Simulation summary

Ga₂InN₃ in Cmc2₁, -1.5% uniaxial deformation along [100], cell otherwise fixed by PBEsol → calculated minimum direct band gap 0.821 eV